At the DFT-r2SCAN level, monoclinic Au6CaZn6 in C2/m shows a lattice constant a of 10.38 Å, a lattice constant b of 9.305 Å and a lattice constant c of 5.176 Å. According to DFT-r2SCAN, the N_O defect in hexagonal lanthanum yttrium oxide (LaYO3) in P-6m2 (site fraction 1/18) has a lattice constant a of 6.165 Å, a lattice constant c of 3.160 Å, a mean distance from the doped site to its 4 nearest neighbours of 2.431 Å and a change in volume per atom of 0.826 %.